Q: What does r2SCAN meta-GGA give for the (100) surface of BaCuGa3 [I4mm] (8.8 Å film)?
A: The surface formation energy is 0.84 J m⁻².

Task: estimate the GGA-PBEsol result for neutral v_Zn in PdCuZnAl [P4mm, No. 99] (32-atom cell, chemical potentials of the pure elements).
Answer: formation energy E_f 1.36 eV

Task: estimate the GGA-PBEsol result for a neutral N interstitial in K2HfTaO6 [Fm-3m] (40-atom cell).
Answer: D(E) averaged from about 0.4 eV below to about 0.4 eV above EF 0.239 states/eV per atom

Task: estimate the BEEF-vdW result for CrFe3Ir4 [I4/mmm].
Answer: calculated bandgap energy 0.00 eV

Q: What does DD-r²SCANH give for LiInPb2O6 [R3, No. 146]?
A: The calculated largest energy gap near the Fermi level is 2.023 eV and the calculated ε(lowest unoccupied) − ε(highest occupied) is 2.023 eV.

Q: What does r2SCAN meta-GGA give for Hg_In in Ba2InReO6 [Fm-3m, No. 225] (1/4 substitution) (remark: doubtful: it includes the strain energy of another functional's geometry)?
A: The substitution energy is 3.41 eV.

Task: estimate the r2SCAN meta-GGA result for SrIr2CuGa4 [R-3m].
Answer: D(E) averaged from about 0.2 eV below to about 0.2 eV above EF 0.424 states/eV per atom

Q: What does PET-OMat-S (machine-learned potential) give for YRhAl5 [P4/mmm]?
A: The incompressibility is 91 GPa.

Q: What does DFT-LDA give for Rh2Al2Si [P-3m1, No. 164]?
A: The D(E) averaged from about 0.4 eV below to about 0.4 eV above EF is 0.393 states/eV per atom.

Q: What does PET-OMat-S (machine-learned potential) give for LaEu2Al6Ge6 [P-31m]?
A: The transverse sound velocity vt of the polycrystalline aggregate is 2.446 km s⁻¹ and the Debye temperature (elastic) is 287.4 K.

Q: What does r2SCAN meta-GGA give for neutral v_In (site 2 of 2) in SrIn2SnO6 [R3, No. 146] (40-atom simulation cell)?
A: The net magnetic moment of the simulation cell (spin only) is 3 μB and the maximum site-projected spin moment is 0.294 μB.

Q: What does r2SCAN meta-GGA give for Fe3Pt5Ni2 [P2/m, No. 10]?
A: The D(E) averaged from about 0.4 eV below to about 0.4 eV above EF is 0.663 states/eV per atom, the spin polarization near the Fermi level is -51.40 % and the maximum site-projected spin moment is 3.359 μB.

Task: estimate the r2SCAN meta-GGA result for the BeHgZnTe3(010) surface [Imm2, No. 44] (t_film = 8.5 Å).
Answer: ionization potential 5.15 eV

Q: What does vdW-DF3-opt1 give for Y5Sc4In4 [I4/m]?
A: The D(E) averaged from about 0.4 eV below to about 0.4 eV above EF is 1.171 states/eV per atom.

Task: estimate the HSE06 hybrid DFT result for Li2AlGaTe2Se2 [P1, No. 1] (remark: doubtful: it includes the strain energy of another functional's geometry).
Answer: E_mix (ref. Li2AlGaTe4 and Li2AlGaSe4, both Pc) 15.62 meV per atom

Task: estimate the TM result for a neutral Al vacancy (next to 8 Al, 2 Sc and 2 Ti) in ScTiAl6 [P4/mmm] (32-atom cell, from the pure elements) (remark: doubtful: it includes the strain energy of another functional's geometry).
Answer: formation energy E_f 1.54 eV

Q: What does OFR2 give for neutral Cu_Ru in RuCu3S4 [I-42m, No. 121] (32-atom simulation cell)?
A: The D(E) averaged from about 0.4 eV below to about 0.4 eV above EF is 0.592 states/eV per atom.

Task: estimate the MACE-MPA-0 (machine-learned potential) result for Sb substituting for Sn in CaBi2SnO6 [R3] (1 in 4).
Answer: substitution energy 0.79 eV

Q: What does optB88-vdW give for La2Pt3NiIn2 [P3m1, No. 156]?
A: The D(E) averaged from about 0.4 eV below to about 0.4 eV above EF is 0.529 states/eV per atom.

Task: estimate the BEEF-vdW result for the Pt2AuZn6(100) surface [C2/m, No. 12] (t_film = 8.1 Å) (remark: doubtful: it includes the strain energy of another functional's geometry).
Answer: surface formation energy 1.21 J m⁻²

Q: What does EAM (force field) give for Pd4Au7 [P-1, No. 2]?
A: The modulus of rigidity (Hill average) is 34.24 GPa, the Young's modulus E in the Hill approximation is 96.39 GPa, the Hill-averaged Poisson ratio is 0.408, the longitudinal wave velocity of the polycrystalline aggregate is 3.607 km s⁻¹, the transverse sound velocity vt of the polycrystalline aggregate is 1.425 km s⁻¹ and the Debye temperature (elastic) is 190.2 K.

Q: What does WC give for Ru3PtCu2Al2 [Fmmm, No. 69] (remark: doubtful: it includes the strain energy of another functional's geometry)?
A: The E_mix (ref. Pt2CuAl and Ru2CuAl, both P4/mmm) is 20.79 meV per atom.

Task: estimate the GGA-PBEsol result for the (001) surface of SrLaCo [Cmcm] (9.8 Å film).
Answer: surface formation energy 0.58 J m⁻²

Q: What does DFT-LDA give for the (010) surface of UAg2Tl2Se4 [C2/m] (6.3 Å film)?
A: The D(E) averaged from about 0.2 eV below to about 0.2 eV above EF is 0.401 states/eV per atom, the spin polarization near the Fermi level is 33.86 % and the maximum site-projected spin moment is 0.586 μB.

Task: estimate the PET-OMAD-S (machine-learned potential) result for Ag6SnBi [P4/mmm, No. 123].
Answer: volume per atom 18.9 A^3/atom

Q: What does r²SCAN+D3(BJ) give for a neutral Cu-on-Pd antisite in Pd4Cu5 [Immm] (27-atom cell, Cu-rich)?
A: The formation energy E_f is -0.13 eV.

Q: What does rVV10 give for Bi_Pt (next to 1 S, 1 Se and 4 Te) in Pt4SSe4Te3 [P1, No. 1] (1/8 substitution)?
A: The D(E) averaged from about 0.4 eV below to about 0.4 eV above EF is 0.336 states/eV per atom.

Task: estimate the HSE06 hybrid DFT result for Rh_Hf (15-fold site) in Hf5Si3 [P6_3/mcm, No. 193] (1/20 substitution).
Answer: D(E) averaged from about 0.4 eV below to about 0.4 eV above EF 0.392 states/eV per atom

Q: What does r²SCAN+D3(BJ) give for HfTiZr2Se2O10 [Cm, No. 8]?
A: The ΔEf is -2.48 eV atom⁻¹.

Task: estimate the HSE06 hybrid DFT result for BaEr2NiO5 [Immm, No. 71].
Answer: net magnetic moment μ 0.89 μB/atom

Q: What does HSE06 hybrid DFT give for the strontium orthosilicate(001) surface [Fddd, No. 70] (t_film = 6.4 Å)?
A: The calculated Eg (direct) is 4.923 eV.

Q: What does SOGGA give for the Sc2AgGa(110) surface [P4/mmm, No. 123] (t_film = 11.7 Å)?
A: The electron work function is 3.74 eV.